First-principles data

A Sb_Ge center in LaInGeS4 (P2_1) was studied in r²SCAN+rVV10 with HSE06 band edges, where its unpaired electrons (charge +1) equals 0.00, its unpaired electrons (charge 0) equals 1 and its unpaired electrons (charge -1) equals 0.00.
Within r²SCAN with HSE06 band edges, a Be_Al center in 2H-AgAlO2 (remark: further charges may be stable) is found to have a unpaired electrons (charge 0) of 1 and a unpaired electrons (charge -1) of 0.00.
A Ru_i center in NaYRuH6 (F-43m) was studied in r²SCAN with HSE06 band edges (remark: further charges may be stable), where its unpaired electrons (charge +2) equals 0.00, its unpaired electrons (charge +1) equals 1 and its unpaired electrons (charge 0) equals 2.
A V_Na center in Na5Hf2F13 (C2/m) (crystallographic site 4i, (x, y, z) = (0.16, 0, 0.43)) was studied in r²SCAN with HSE06 band edges (remark: further charges may be stable), where its unpaired electrons (charge 0) equals 1 and its unpaired electrons (charge -1) equals 0.00.
Within r²SCAN+rVV10 with HSE06 band edges, Mg on Al's site in Al4SbAs3 (P-43m) (remark: further charges may be stable) is found to have a unpaired electrons (charge 0) of 1 and a unpaired electrons (charge -1) of 0.00.
A Be_i center in HgBeSe2 (Pna2_1) was studied in r²SCAN with HSE06 band edges, where its unpaired electrons (charge +2) equals 0.00, its unpaired electrons (charge +1) equals 1 and its unpaired electrons (charge 0) equals 0.00.
Within r²SCAN+rVV10 with HSE06 band edges, a Te_i center in CdBeTe2 (I-42d) is found to have a unpaired electrons (charge +2) of 0.00, a unpaired electrons (charge +1) of 1, a unpaired electrons (charge 0) of 0.00, a unpaired electrons (charge -1) of 1 and a unpaired electrons (charge -2) of 0.00.
Within r²SCAN with HSE06 band edges, Sb vacancy in Hf2ZrPt4Sb4 (I-42m) (site 4e at 0 0 0.27) is found to have a unpaired electrons (charge +1) of 0.00, a unpaired electrons (charge 0) of 1, a unpaired electrons (charge -1) of 0.00 and a unpaired electrons (charge -2) of 1.